{"compound": "GaN(0001), with three F for every four top Ga atoms, after adsorbing 1.9 HF per nm²", "system": "1.05 nm² cell", "method": "r2SCAN+rVV10", "remark": "a rebuilt layer, which a real surface needn't reach; the polar slab has an unscreened field", "shift of the vacuum level from the unmodified surface (against the potential deep in the slab) [eV]": -0.75}
{"compound": "rearranged form of fluorinated α-Al2O3(1-102), with terminal F and bridging F, after replacing 0.8 O per nm² by 2 F each", "system": "1.22 nm² surface cell", "method": "r2SCAN+rVV10", "remark": "a rebuilt layer, which a real surface needn't reach", "shift of the vacuum level from the unmodified surface (against the potential deep in the slab) [eV]": 0.92}
{"compound": "hydroxylated monoclinic ZrO2(001), with 7.5 bridging OH per nm², after replacing 3.7 OH per nm² by Cl", "system": "1.07 nm² cell", "method": "RPBE//r2SCAN+rVV10", "shift of the vacuum level from the unmodified surface (against the potential deep in the slab) [eV]": 0.87}
{"compound": "Br-substituted hexagonal La₂O₃(0001), initially bare, with 0.8 O per nm² each swapped for 2 Br", "system": "1.20 nm² surface cell", "method": "RPBE//r2SCAN+rVV10", "shift of the vacuum level from the unmodified surface (against the potential deep in the slab) [eV]": 0.82}
{"compound": "β-Si₃N₄(0001) with 6.0 OH and 6.0 NH per nm², in which Br has replaced 4.0 OH per nm²", "system": "1.50 nm² surface cell", "method": "r2SCAN+rVV10", "remark": "the starting surface has a lower form", "shift of the vacuum level from the unmodified surface (against the potential deep in the slab) [eV]": -0.17}
{"compound": "initially bare 4H-SiC(112̄0) after adsorption of 0.9 HCl per nm²", "system": "1.07 nm² surface cell", "method": "HSE06//r2SCAN+rVV10", "remark": "r2SCAN+rVV10 missed its lab check on level shifts", "shift of the vacuum level from the unmodified surface (against the potential deep in the slab) [eV]": 0.09}
{"compound": "F adsorbed on clean GaAs(110), coverage 8.9 nm⁻²", "system": "1.35 nm² surface cell", "method": "RPBE//r2SCAN+rVV10", "remark": "a rebuilt layer, which a real surface needn't reach; r2SCAN+rVV10 missed its lab check on level shifts", "shift of the vacuum level from the unmodified surface (against the potential deep in the slab) [eV]": 1.27}
{"compound": "Cl adsorbed on clean AlN(101̄0), coverage 2.2 nm⁻²", "system": "0.93 nm² surface cell", "method": "r2SCAN+rVV10", "shift of the vacuum level from the unmodified surface (against the potential deep in the slab) [eV]": 1.13}
{"compound": "HF-treated TiO₂ anatase (001) (bare before treatment, 7.0 HF/nm² adsorbed)", "system": "1.28 nm² surface cell", "method": "rev-vdW-DF2//r2SCAN+rVV10", "remark": "a rebuilt layer, which a real surface needn't reach; the starting surface has a lower form", "shift of the vacuum level from the unmodified surface (against the potential deep in the slab) [eV]": 0.27}
{"compound": "initially bare MgO(100) with 0.7 × 10¹⁴ O cm⁻² replaced by S", "system": "1.41 nm² surface cell", "method": "HSE06//r2SCAN+rVV10", "shift of the vacuum level from the unmodified surface (against the potential deep in the slab) [eV]": 0.49}
{"compound": "Ge(111)-H surface (one H on each top Ge atom) at an adsorbed HF coverage of 1.6 per nm²", "system": "1.25 nm² surface cell", "method": "rev-vdW-DF2//r2SCAN+rVV10", "remark": "a rebuilt layer, which a real surface needn't reach; r2SCAN+rVV10 missed its lab check on level shifts", "shift of the vacuum level from the unmodified surface (against the potential deep in the slab) [eV]": 0.56}
{"compound": "initially bare diamond(100), with symmetric dimers (2×1), after adsorbing 7.9 HCl per nm²", "system": "1.01 nm² surface cell", "method": "r2SCAN+rVV10", "remark": "r2SCAN+rVV10's magnetism here may be an artefact; this method missed its lab check on level shifts", "shift of the vacuum level from the unmodified surface (against the potential deep in the slab) [eV]": -0.40}